r²SCAN predicts that HfZr2MoC4 [R3m] has a volume of 12 Å³/atom.

HSE06 predicts that the neutral Se vacancy in Ta4CuTe4Se4 [F-43m, #216] (52-site supercell) has a density of states within about 0.4 eV of the Fermi energy of 0.508 states/eV per atom.

HSE06+D3(BJ) gives Pd6TeSe7 [Cm] a calculated E_g of 0.0 eV.

r²SCAN gives the neutral Al vacancy in InAlAsSb [P3m1, #156] (36 atoms per supercell, pure elements as reference) (remark: doubtful) a formation energy of 3.1 eV.

LDA gives the Pd5Se(100) surface [C2/m, #12] (slab thickness = 3.8 Å) (remark: doubtful: it includes the strain energy of another functional's geometry) a surface formation energy of 2.0 J/m².

r²SCAN+SOC predicts that the ScHfGe4(010) surface [Amm2, #38] (slab thickness = 7.6 Å) (remark: doubtful: it includes the strain energy of another functional's geometry) has a surface formation energy of 1.6 J/m².

WC predicts that a Se atom occupying an O lattice site (next to 1 Ga and 2 Ge) in alpha-Ga4GeO8 (on 1 of 24 sublattice sites) has a calculated width of the largest electronic gap close to E_F of 1.810 eV and a calculated gap between the highest occupied and lowest unoccupied levels of 1.810 eV.

HISS gives the (11-20) surface of InAl2B2As5 [R3m] (7.6 Å film) a calculated direct gap E_g,dir of 1.900 eV.

r²SCAN gives the (100) surface of CeFe2P2 [I4/mmm] (3.8 Å film) (remark: doubtful) a density of states within about 0.2 eV of the Fermi energy of 0.574 states/eV per atom.

PBEsol gives double perovskite Ba2EuNbO6 [I4/m, #87] a density of states within about 0.4 eV of the Fermi energy of 0.661 states/eV per atom, a spin polarization near the Fermi level of 100 % and a maximum local spin moment of 6.005 μB.

LDA predicts that a neutral native Ge interstitial in Y8Ge3PS4 [R-3m, #166] (32 atoms per supercell, pure elements as reference) (remark: doubtful: it includes the strain energy of another functional's geometry) has a formation energy of 1.4 eV.

r²SCAN predicts that BaSrNiH4 [Cmcm, #63] has a CBM effective mass of 0.53 m_e.